First-principles data

| Formula | Symmetry | System | Theory | Remark | Result | experimental value |
|---|---|---|---|---|---|---|
| Sr2As2O7 | P-1 | - | DFT-r2SCAN | - | calculated band gap 4.2 eV | - |
| MnO4V | C2/c, No. 15 | - | r2SCAN+U | - | largest atomic moment 3.32 μB; magnetisation 0.00 T; lead of parallel spins over the best other order -2 meV per magnetic atom | - |
| Os2Si3 (osmium sesquisilicide) | P-4c2, No. 116 | - | r2SCAN+rVV10 | - | density 11.07 g/cm³; energy above competing phases 36 meV/atom; cohesive energy 6.74 eV/atom | Os2Si3 (orthorhombic Ru2Ge3 type, Pbcn): density = 11.15 g/cm³ (X-ray density) |
| Cd7P16Si8Sn | I-4, No. 82 | spin-unpolarized | r2SCANh | - | density 3.95 g/cm³ | - |
| FeAsSe | P21/c | - | DFT-r2SCAN | - | formation energy -0.2 eV per atom | - |
| K2O4SiZn | Pca21, No. 29 | - | DFT-HSE06 | - | calculated band gap 5.5 eV | - |
| Ru63Zn | Fmm2 | - | DFT-r2SCAN | - | density 12.37 g/cm³; energy above competing phases 12 meV/atom; cohesive energy 6.21 eV/atom; states at Fermi level 0.77 per eV per atom | - |
| AcSn5 | Immm, No. 71 | - | DFT-r2SCAN | - | energy of the cheapest swap of two unlike atoms 1.74 eV | - |
| InNTi4 | C2/m, No. 12 | - | DFT-r2SCAN | - | volume 15 Å³ per atom | - |
| In3N4Y (11-1) | Cm, No. 8 | - | HSE06, as a correction to r2SCAN+rVV10 | from the mean of two faces 1.9 eV apart | ionisation energy by HSE06 at the most stable face 5.15 eV; electron affinity by HSE06 3.81 eV | - |
| Nb7O32SbSi8 | I-42m, No. 121 | - | DFT-r2SCAN | - | volume 11 Å³ per atom | - |
| N3OTi8 | C2/m, No. 12 | - | r2SCAN+rVV10 | 73% if the elements aren't told apart | share of the equilibrium shape on its main form of face 49 % | - |